| formula | symmetry | observed | method | remark | result |
|---|---|---|---|---|---|
| ZnInGaSeS3 | P1 | - | HSE06 | - | calculated smallest direct gap 2.75 eV; calculated band gap in the presence of spin-orbit coupling 2.71 eV |
| ilmenite cobalt metatitanate | - | - | r2SCAN+U | - | calculated smallest direct gap 2.90 eV |
| Cs2CrCl4F2 | C2/m | - | r2SCAN+U+rVV10 | - | calculated smallest direct gap 0.64 eV |
| Br3Ce4ClO4 | #38 | - | r2SCAN+rVV10 | - | calculated smallest direct gap 0.45 eV |
| C11H11ClNO5Re | #7 | - | HSE06 | - | calculated smallest direct gap 3.84 eV; calculated band gap in the presence of spin-orbit coupling 3.69 eV; calculated lowest direct bandgap including spin-orbit interaction 3.73 eV |
| Rb3Pb2PaO6 | P-3m1 | - | r2SCAN | - | calculated smallest direct gap 3.21 eV; calculated band gap in the presence of spin-orbit coupling 2.99 eV |
| NiO4Ta | #109 | - | HSE06 | - | calculated smallest direct gap 2.10 eV; calculated band gap in the presence of spin-orbit coupling 2.07 eV |
| Ba2CaSe3 | #164 | - | HSE06 | - | calculated smallest direct gap 3.18 eV; calculated band gap in the presence of spin-orbit coupling 2.58 eV; calculated lowest direct bandgap including spin-orbit interaction 3.05 eV |
| F6LiPdZn | #102 | - | HSE06 | - | calculated smallest direct gap 2.37 eV |
| C14H14Cl2CoN4 | #4 | - | HSE06 | - | calculated smallest direct gap 4.42 eV |
| Br5ClIrRb2 | #107 | - | HSE06 | - | calculated smallest direct gap 0.98 eV |
| RbLiNpSe3 | Cmcm | - | HSE06 | - | calculated smallest direct gap 1.98 eV |
| Ba2BiSbZn | #11 | - | r2SCAN+rVV10 | - | calculated smallest direct gap 0.14 eV; calculated band gap in the presence of spin-orbit coupling 0.00 eV |
| P3Ra | #14 | - | r2SCAN+rVV10 | - | calculated smallest direct gap 1.80 eV; calculated band gap in the presence of spin-orbit coupling 1.67 eV |
| Mg(VO)4(PO4)4 | P1 | - | r2SCAN+U | - | calculated smallest direct gap 0.60 eV |
| Br6Cs2Th | #225 | - | HSE06 | - | calculated smallest direct gap 5.25 eV; calculated band gap in the presence of spin-orbit coupling 5.09 eV; calculated lowest direct bandgap including spin-orbit interaction 5.09 eV |
| Cl5RbZr | #15 | - | HSE06 | - | calculated smallest direct gap 4.22 eV; calculated band gap in the presence of spin-orbit coupling 4.15 eV |
| Tl4NpO5 | I4/m | - | r2SCAN+U | - | calculated smallest direct gap 1.84 eV; calculated band gap in the presence of spin-orbit coupling 1.45 eV |
| MoS3SeW | #156 | - | GW (G0W0@r2SCAN) | - | calculated smallest direct gap 1.34 eV; quasiparticle weight at the valence band maximum 0.76; Z_CBM 0.74; calculated band gap in the presence of spin-orbit coupling 1.22 eV; calculated lowest direct bandgap including spin-orbit interaction 1.25 eV |
| CoO13Te6 | #2 | - | HSE06 | - | calculated smallest direct gap 3.94 eV; calculated band gap in the presence of spin-orbit coupling 3.86 eV |
| Ba2F2S3V | #62 | - | HSE06 | - | calculated smallest direct gap 2.27 eV |
| Ho2SiO4Se | Pbcm | - | HSE06 | 4f levels left out | calculated smallest direct gap 3.72 eV |
| C18H17BrN2O2 | #4 | - | HSE06 | - | calculated smallest direct gap 4.25 eV; calculated band gap in the presence of spin-orbit coupling 4.07 eV |
| As2CoCuO7 | #1 | - | HSE06 | - | calculated smallest direct gap 2.72 eV |
| BaPrCuTe3 | Cmcm | - | r2SCAN+rVV10 | 4f levels left out | calculated smallest direct gap 1.01 eV; calculated band gap in the presence of spin-orbit coupling 0.52 eV; calculated lowest direct bandgap including spin-orbit interaction 0.88 eV |
| Cl4InK2Na | #10 | - | r2SCAN+rVV10 | - | calculated smallest direct gap 3.47 eV |
| Cs3S8Sc3Sn | #166 | - | HSE06 | - | calculated smallest direct gap 1.42 eV; calculated band gap in the presence of spin-orbit coupling 1.38 eV; calculated lowest direct bandgap including spin-orbit interaction 1.38 eV |
| Ba3O20Si4TeZn6 | #12 | Ba3O20Si4TeZn6 (monoclinic): band gap 4.4 eV | HSE06 | - | calculated smallest direct gap 4.82 eV; calculated band gap in the presence of spin-orbit coupling 4.71 eV; calculated lowest direct bandgap including spin-orbit interaction 4.82 eV |
| AgBiCl2S | #63 | - | HSE06 | - | calculated smallest direct gap 1.96 eV; calculated band gap in the presence of spin-orbit coupling 1.55 eV; calculated lowest direct bandgap including spin-orbit interaction 1.55 eV |
| F6LiNa2V | #14 | - | HSE06 | - | calculated smallest direct gap 3.68 eV |
| NaAc2OsO6 | P21/c | - | r2SCAN | - | calculated smallest direct gap 1.35 eV; calculated band gap in the presence of spin-orbit coupling 1.23 eV |
| AsFeHLiO5 | #2 | - | HSE06 | - | calculated smallest direct gap 4.08 eV |